Computed values

ScAu2 in I4/mmm by r2SCAN → ρ 13.28 g/cm³, E_hull (compound itself excluded from the hull) -94 meV/atom, cohesive energy 4.47 eV/atom, density of states at the Fermi energy 0.34 per eV per atom
Pd4Se in P-421c by r2SCAN → elongation of the equilibrium morphology 1, equilibrium crystal shape (ECS) flatness 1.057, largest {hkl} Wulff area fraction 22 %, mean surface energy of the equilibrium morphology 1.16 J/m², formation energy E_f of 5 nm NPs -0.033 eV/atom, sphericity (Wulff construction) 0.98
CuAlSeS in No. 24 by derived from HSE06, and from the study of doping limits (r2SCAN+rVV10, against HSE06's band edges) → doping-limit window width 1.54 eV
Mg2HgCdS4 in I-4 by r2SCAN+rVV10 → formation energy -1.06 eV/atom
Co2MnGe in No. 123, (100)-oriented surface by r2SCAN → surface energy per unit area 2.05 J/m²
AuCd-type NbPt, (100)-oriented surface by r2SCAN → surface energy per unit area 2.30 J/m²
FeNi2 in No. 141, (001)-oriented surface by r2SCAN → surface energy per unit area 2.44 J/m²
SrNi5As3 in No. 63, (001)-oriented surface, spin-restricted by r2SCAN → workfunction 2.78 eV
In32RhS31 in No. 1 by r2SCAN (remark: the magnetic order is undecided) → total magnetic moment per atom 0.02 μB per atom
ordered MgSe0.8S0.2 in No. 71, (105)-oriented surface by r2SCAN → ionization potential 5.64 eV
Mn2TiSe4 in No. 8 by r2SCAN → largest local moment 4.21 μ_B, magnetisation μ_0M 0.00 T, magnitude of the spin polarization at the Fermi level 71 %, E(lowest non-FM order) − E(FM) -69 meV per magnetic atom
Ag2SbSe3 in Pnma, neutral Ag vacancy, Ag-rich by r2SCAN+rVV10 → defect formation energy 0.53 eV
RbSmS2 in No. 166 by r2SCAN+rVV10 → ρ 4.42 g/cm³, E_hull (compound itself excluded from the hull) -173 meV/atom
Ag8Hg8NiSb7Se16 in No. 1 by r2SCAN+rVV10 → V/N 24.9 A^3/atom
Co3Ga in No. 194, copper dissolved at low concentration by r2SCAN → dissolution energy of copper 0.02 eV, enthalpy of solution of Cu at saturation 0.02 eV, relaxation volume of the Cu solute -2.7 Å3, excess of the dissolution enthalpy at saturation over its element-referenced value 0.00 eV
RhCu2Zn5 in I4/mmm by r2SCAN+rVV10 → formation energy -0.24 eV/atom
zircon-type yttrium orthoarsenate, neutral oxygen vacancy by HSE06 → total magnetic moment change ΔM upon vacancy formation 0.00 μ_B
CsZnTl4 in No. 63 by r2SCAN → total magnetic moment per atom 0.00 μB per atom
Bi3CoNb12O36 in No. 1, (100)-oriented surface by r2SCAN → surface energy per unit area 0.67 J/m²
Li2CuCo2O6 in No. 12 by r2SCAN → compression modulus 120 GPa
LiFe6Ge5 in No. 166 by r2SCAN → ρ 7.28 g/cm³, E_hull (compound itself excluded from the hull) 0 meV/atom, cohesive energy 4.18 eV/atom, density of states at the Fermi energy 0.41 per eV per atom [measured: LiFe6Ge5 (monoclinic, C2/m): density = 7.16 g/cm³ (directly measured, not X-ray density)]
CsCuSe4 in No. 19 by r2SCAN+rVV10 → ρ 4.95 g/cm³, E_hull (compound itself excluded from the hull) -2 meV/atom, cohesive energy 3.13 eV/atom
D022 titanium trialuminide by r2SCAN → ρ 3.42 g/cm³, E_hull (compound itself excluded from the hull) 9 meV/atom, cohesive energy 4.30 eV/atom, density of states at the Fermi energy 0.39 per eV per atom [measured: density = 3.4 g/cm³]
Sc3RhO6 in R-3 by r2SCAN → calculated energy band gap 2.27 eV
Rb2HgTe2 in No. 72, (010)-oriented surface by band alignment in G0W0 (on r2SCAN's bands) → quasiparticle ionisation energy (IE) from G_0W_0 4.86 eV, G0W0 electron affinity of the most stable surface 2.32 eV
MgPd6Si4 in No. 187 by r2SCAN → formation energy E_f of the most favorable swap defect between two different elements 1.55 eV
Pb2BrClF2 in No. 99 by r2SCAN+rVV10 → ρ 7.47 g/cm³, E_hull (compound itself excluded from the hull) 3 meV/atom, cohesive energy 3.78 eV/atom
Na3Mo2N5 in No. 80 by HSE06 → calculated min. direct gap 2.80 eV
ThFe2Si2 in I4/mmm by r2SCAN → formation energy -0.54 eV/atom
CuGeON in Pmc21 by r2SCANh → total magnetic moment per atom 0.00 μB per atom
InSbSi2Te6 in No. 146 by HSE06 → calculated min. direct gap 1.46 eV, calculated electronic band gap E_g with SOC included 0.90 eV
β′-MoO3 in P21/c by r2SCAN+U → shear modulus 42 GPa, elastic modulus (E) 89 GPa